First-principles data

InGaZnO4 (amorphous, low density, 5.24 g/cm³), In atom (bonded to 5 O; 3.23 Å from the defect) at an O vacancy (charge +2; the missing O was bonded to 1 In, 1 Ga and 1 Zn; nearest metals Ga at 2.1 Å, In at 2.4 Å, Zn at 2.4 Å, Zn at 2.8 Å and In at 3.2 Å) by HSE06 on r²SCAN geometries (remark: such values missed their lab check, which had only other elements; a learned potential made the glass) → quadrupole coupling C_Q of ¹¹⁵In -216 MHz
In-Ga-Zn oxide (amorphous, 3:1:2 metal atomic ratio), In atom (bonded to 5 O; to 6 O without the defect; 2.53 Å from the defect) at an O vacancy holding one H (charge +1; as H on metal; the missing O was bonded to 3 In and 1 Zn; nearest metals Zn at 2.0 Å, In at 2.2 Å, In at 2.5 Å, In at 2.5 Å and In at 3.6 Å) by LAK on r²SCAN geometries (remark: such values missed their lab check, which had only other elements; a learned potential made the glass) → quadrupole coupling C_Q of ¹¹⁵In -227 MHz
amorphous In-Ga oxide (In:Ga = 1:1), In atom (bonded to 5 O; 3.51 Å from the defect) at interstitial H (charge -1; as H on metal; nearest metals In at 1.7 Å, In at 2.0 Å, Ga at 3.2 Å, Ga at 3.5 Å and In at 3.5 Å) by HSE06 on r²SCAN geometries (remark: such values missed their lab check, which had only other elements; a learned potential made the glass; usually not the lowest form at this charge; includes a lasting rearrangement of the glass) → quadrupole coupling C_Q of ¹¹⁵In 257 MHz
In-Ga-Zn oxide (amorphous, 1:1:4 metal atomic ratio), In atom (bonded to 5 O; to 6 O without the defect; 3.31 Å from the defect) at interstitial H (charge -1; as H on metal; nearest metals Zn at 1.6 Å, Zn at 1.8 Å, In at 2.9 Å, Zn at 3.0 Å and In at 3.3 Å) by LAK on r²SCAN geometries (remark: such values missed their lab check, which had only other elements; a learned potential made the glass; usually not the lowest form at this charge) → quadrupole coupling C_Q of ¹¹⁵In 250 MHz
amorphous In-Zn-O with In:Zn = 1:1, In atom (bonded to 5 O and 1 H; to 6 O without the defect; 2.20 Å from the defect) at an O vacancy holding one H (charge +1; as H on metal; the missing O was bonded to 2 In and 1 Zn; nearest metals In at 2.0 Å, Zn at 2.1 Å, In at 2.2 Å, In at 3.1 Å and Zn at 3.7 Å) by r2SCAN meta-GGA (remark: such values missed their lab check, which had only other elements; a learned potential made the glass) → quadrupole coupling C_Q of ¹¹⁵In 241 MHz, field-gradient asymmetry η 0.07
In-Ga-Zn oxide (amorphous, 1:1:2 metal atomic ratio), In atom (neighbours O at 2.03, 2.05 and 2.05 Å; H at 1.81 Å; nearest metal Zn at 3.10 Å; 1.81 Å from the defect) at an O vacancy holding one H (charge +1; as H on metal; the missing O was bonded to 1 In, 1 Ga and 2 Zn; nearest metals In at 2.0 Å, Zn at 2.3 Å, Zn at 2.4 Å, Ga at 2.7 Å and Zn at 3.5 Å) by LAK on r²SCAN geometries (remark: such values missed their lab check, which had only other elements; a learned potential made the glass; includes a lasting rearrangement of the glass) → quadrupole coupling C_Q of ¹¹⁵In 116 MHz, field-gradient asymmetry η 0.89
In-Ga-Zn oxide (amorphous, 2:2:1 metal atomic ratio), In atom (bonded to 6 O; to 5 O without the defect; 2.77 Å from the defect) at interstitial H (charge +1; as a hydroxyl; nearest metals Zn at 2.5 Å, Zn at 2.7 Å, Ga at 2.8 Å, In at 2.8 Å and In at 2.9 Å) by r2SCAN meta-GGA (remark: such values missed their lab check, which had only other elements; a learned potential made the glass) → quadrupole coupling C_Q of ¹¹⁵In 276 MHz, field-gradient asymmetry η 0.67
amorphous In2O3, In atom (bonded to 5 O; 2.94 Å from the defect) at interstitial H (charge +1; as a hydroxyl; nearest metals In at 2.6 Å, In at 2.7 Å, In at 2.8 Å, In at 2.9 Å and In at 3.1 Å) by HSE06 on r²SCAN geometries (remark: such values missed their lab check, which had only other elements; a learned potential made the glass) → quadrupole coupling C_Q of ¹¹⁵In 279 MHz
In-Ga-Zn oxide (amorphous, 2:1:1 metal atomic ratio), In atom (bonded to 6 O at 2.04 to 2.34 Å), quenched, defect-free, sample ID 4 by HSE06 on r²SCAN geometries (remark: such values missed their lab check, which had only other elements; a learned potential made the glass; the sign means little, as η is near 1) → quadrupole coupling C_Q of ¹¹⁵In 164 MHz
amorphous In-Zn oxide (In:Zn = 2:1), In atom (bonded to 6 O at 2.07 to 2.38 Å), defect-free, quenched sample 2 by LAK on r²SCAN geometries (remark: such values missed their lab check, which had only other elements; a learned potential made the glass) → quadrupole coupling C_Q of ¹¹⁵In 142 MHz
amorphous In-Ga-Zn oxide (In:Ga:Zn = 4:1:1), In atom (bonded to 6 O; 3.72 Å from the defect) at interstitial H (charge -1; as H on metal; nearest metals Zn at 1.7 Å, In at 2.3 Å, In at 2.4 Å, In at 2.5 Å and In at 3.0 Å) by LAK on r²SCAN geometries (remark: such values missed their lab check, which had only other elements; a learned potential made the glass; usually not the lowest form at this charge; includes a lasting rearrangement of the glass; the sign means little, as η is near 1) → quadrupole coupling C_Q of ¹¹⁵In 105 MHz
In-Ga-Zn oxide (amorphous, 4:2:3 metal atomic ratio), In atom (bonded to 5 O; 3.86 Å from the defect) at interstitial H (charge +1; as a hydroxyl; nearest metals Zn at 2.3 Å, Zn at 2.4 Å, In at 2.7 Å, In at 2.8 Å and Ga at 2.9 Å) by HSE06 on r²SCAN geometries (remark: such values missed their lab check, which had only other elements; a learned potential made the glass; the structure isn't a minimum in HSE06; includes a lasting rearrangement of the glass) → quadrupole coupling C_Q of ¹¹⁵In 122 MHz
amorphous In-Ga-O with In:Ga = 2:1, In atom (neighbours O at 2.07, 2.08, 2.19, 2.20 and 2.24 Å; nearest metal Ga at 3.28 Å; 2.59 Å from the defect) at an O vacancy (charge +2; the missing O was bonded to 2 In and 1 Ga; nearest metals Ga at 1.8 Å, In at 2.5 Å, In at 2.6 Å, In at 2.9 Å and In at 3.4 Å) by r2SCAN meta-GGA (remark: such values missed their lab check, which had only other elements; a learned potential made the glass; includes a lasting rearrangement of the glass) → quadrupole coupling C_Q of ¹¹⁵In 213 MHz, field-gradient asymmetry η 0.80
In-Ga-Zn oxide (amorphous, 3:1:1 metal atomic ratio), In atom (bonded to 6 O; 3.24 Å from the defect) at an O vacancy holding one H (charge +1; as H on metal; the missing O was bonded to 3 In; nearest metals In at 2.0 Å, In at 2.1 Å, In at 2.2 Å, In at 3.2 Å and Ga at 3.6 Å) by HSE06 on r²SCAN geometries (remark: such values missed their lab check, which had only other elements; a learned potential made the glass) → quadrupole coupling C_Q of ¹¹⁵In 220 MHz
amorphous In-Zn-O with In:Zn = 1:3, In atom (bonded to 6 O; 3.25 Å from the defect) at interstitial H (charge +1; as a hydroxyl; nearest metals Zn at 2.4 Å, Zn at 2.5 Å, Zn at 2.5 Å, Zn at 2.5 Å and In at 2.6 Å) by LAK on r²SCAN geometries (remark: such values missed their lab check, which had only other elements; a learned potential made the glass) → quadrupole coupling C_Q of ¹¹⁵In -240 MHz
In-Ga-Zn oxide (amorphous, 1:3:2 metal atomic ratio), In atom (bonded to 6 O; 3.35 Å from the defect) at interstitial H (charge -1; as a hydroxyl; nearest metals Zn at 2.6 Å, Ga at 2.6 Å, Ga at 2.7 Å, In at 3.3 Å and In at 3.3 Å) by r2SCAN meta-GGA (remark: such values missed their lab check, which had only other elements; a learned potential made the glass; metals trap two of the electrons, and in HSE06 such forms are almost never as stable as charge +1) → quadrupole coupling C_Q of ¹¹⁵In 305 MHz, field-gradient asymmetry η 0.43
In-Ga-Zn oxide (amorphous, 1:2:1 metal atomic ratio), In atom (bonded to 5 O and 1 H; to 6 O without the defect; 1.92 Å from the defect) at interstitial H (charge -1; as H on metal; nearest metals Zn at 1.6 Å, In at 1.9 Å, Ga at 2.8 Å, In at 2.9 Å and In at 2.9 Å) by LAK on r²SCAN geometries (remark: such values missed their lab check, which had only other elements; a learned potential made the glass; usually not the lowest form at this charge) → quadrupole coupling C_Q of ¹¹⁵In 109 MHz
amorphous In-Ga-O with In:Ga = 3:1, In atom (bonded to 5 O; 3.51 Å from the defect) at interstitial H (charge +1; as a hydroxyl; nearest metals In at 2.6 Å, In at 2.7 Å, In at 2.8 Å, Ga at 2.9 Å and In at 3.5 Å) by HSE06 on r²SCAN geometries (remark: such values missed their lab check, which had only other elements; a learned potential made the glass) → quadrupole coupling C_Q of ¹¹⁵In -249 MHz
In-Ga-Zn oxide (amorphous, 5:1:3 metal atomic ratio), In atom (bonded to 6 O; 3.84 Å from the defect) at interstitial H (charge -1; as H on metal; nearest metals In at 1.8 Å, Zn at 1.9 Å, In at 2.7 Å, Zn at 2.8 Å and Zn at 3.6 Å) by r2SCAN meta-GGA (remark: such values missed their lab check, which had only other elements; a learned potential made the glass; usually not the lowest form at this charge) → quadrupole coupling C_Q of ¹¹⁵In 247 MHz, field-gradient asymmetry η 0.79
amorphous In-Ga-Zn oxide (In:Ga:Zn = 5:1:6), In atom (bonded to 6 O; 3.91 Å from the defect) at an O vacancy holding one H (charge +1; as H on metal; the missing O was bonded to 1 In and 3 Zn; nearest metals Zn at 1.8 Å, In at 2.1 Å, Zn at 2.4 Å, Zn at 2.4 Å and In at 3.6 Å) by HSE06 on r²SCAN geometries (remark: such values missed their lab check, which had only other elements; a learned potential made the glass) → quadrupole coupling C_Q of ¹¹⁵In 176 MHz
amorphous In-Ga-Zn oxide (In:Ga:Zn = 10:1:1), In atom (bonded to 5 O; 3.14 Å from the defect) at an O vacancy holding one H (charge +1; as H on metal; the missing O was bonded to 2 In and 1 Ga; nearest metals Ga at 2.0 Å, In at 2.4 Å, In at 2.7 Å, In at 3.1 Å and In at 3.3 Å) by r2SCAN meta-GGA (remark: such values missed their lab check, which had only other elements; a learned potential made the glass) → quadrupole coupling C_Q of ¹¹⁵In -113 MHz, field-gradient asymmetry η 0.68